Calculated properties

## Cs2Al2As2O7 (space group Imm2)
DFT-r2SCAN results
shear modulus: 19.9 GPa
Young's modulus: 52.9 GPa
Poisson ratio: 0.33
density: 3.94 g/cm³
hydrostatic bulk modulus: 49.3 GPa
universal anisotropy index: 1.7

## Sc2Pd5Au (space group Pbam)
DFT-r2SCAN results
shear modulus: 74.4 GPa
Young's modulus: 193 GPa
Poisson ratio: 0.30
density: 10.7 g/cm³
hydrostatic bulk modulus: 161 GPa
universal anisotropy index: 0.31

## BaSr4Au2O8 (space group I4/mmm)
DFT-r2SCAN results
shear modulus: 38.4 GPa
Young's modulus: 102 GPa
Poisson ratio: 0.33
density: 7.16 g/cm³
hydrostatic bulk modulus: 98.5 GPa
universal anisotropy index: 2.3

## Sr4NiRh2C5 (space group C2/m)
DFT-r2SCAN results
shear modulus: 29.0 GPa
Young's modulus: 76.9 GPa
Poisson ratio: 0.33
density: 5.03 g/cm³
hydrostatic bulk modulus: 73.0 GPa
universal anisotropy index: 2.4

## Mn2ZnN (space group C2/m)
DFT-r2SCAN results
shear modulus: 79.9 GPa
Young's modulus: 190 GPa
Poisson ratio: 0.19
density: 6.61 g/cm³
hydrostatic bulk modulus: 102 GPa
universal anisotropy index: 0.21

## ScAu2Sb (space group P4/mmm)
DFT-r2SCAN results
shear modulus: 24.0 GPa
Young's modulus: 66.8 GPa
Poisson ratio: 0.39
density: 11.7 g/cm³
hydrostatic bulk modulus: 103 GPa
universal anisotropy index: 0.47

## Bi3InTa4O16 (space group P1)
DFT-r2SCAN results
shear modulus: 62.7 GPa
Young's modulus: 161 GPa
Poisson ratio: 0.29
density: 9.06 g/cm³
hydrostatic bulk modulus: 125 GPa
universal anisotropy index: 0.35

## Ca2AlO3F (space group P4/nmm)
DFT-r2SCAN results
shear modulus: 72.2 GPa
Young's modulus: 184 GPa
Poisson ratio: 0.27
density: 3.56 g/cm³
hydrostatic bulk modulus: 134 GPa
universal anisotropy index: 0.44

## Co2Ni (space group I4/mmm)
DFT-r2SCAN results
shear modulus: 107 GPa
Young's modulus: 275 GPa
Poisson ratio: 0.29
density: 9.13 g/cm³
hydrostatic bulk modulus: 213 GPa
universal anisotropy index: 1.0

## Al2SeS2 (space group I41md)
r2SCAN+rVV10 results
shear modulus: 23.2 GPa
Young's modulus: 56.7 GPa
Poisson ratio: 0.22
density: 2.72 g/cm³
hydrostatic bulk modulus: 33.4 GPa
universal anisotropy index: 0.57

## Ba3GeO5 (space group P-43m)
DFT-r2SCAN results
shear modulus: 25.1 GPa
Young's modulus: 67.9 GPa
Poisson ratio: 0.35
density: 5.43 g/cm³
hydrostatic bulk modulus: 76.9 GPa
universal anisotropy index: 0.47
experiment: Ba3GeO5 (tetragonal): density = 5.79 g/cm³

## Ba3In11 (space group Immm)
DFT-r2SCAN results
shear modulus: 16.5 GPa
Young's modulus: 43.2 GPa
Poisson ratio: 0.31
density: 6.60 g/cm³
hydrostatic bulk modulus: 37.2 GPa
universal anisotropy index: 0.39

## FePd2Cu (space group I4/mmm)
DFT-r2SCAN results
shear modulus: 67.9 GPa
Young's modulus: 181 GPa
Poisson ratio: 0.33
density: 10.2 g/cm³
hydrostatic bulk modulus: 180 GPa
universal anisotropy index: 1.5

## ZrPdCu2 (space group Pmmn)
DFT-r2SCAN results
shear modulus: 42.3 GPa
Young's modulus: 116 GPa
Poisson ratio: 0.37
density: 9.05 g/cm³
hydrostatic bulk modulus: 153 GPa
universal anisotropy index: 1.5

## NbNi4Au (space group F-43m)
DFT-r2SCAN results
shear modulus: 103 GPa
Young's modulus: 269 GPa
Poisson ratio: 0.31
density: 11.7 g/cm³
hydrostatic bulk modulus: 231 GPa
universal anisotropy index: 0.09

## tetragonal Nd2MoO6 (space group I41/acd)
DFT-r2SCAN results
shear modulus: 51.4 GPa
Young's modulus: 134 GPa
Poisson ratio: 0.30
density: 6.21 g/cm³
hydrostatic bulk modulus: 113 GPa
universal anisotropy index: 0.13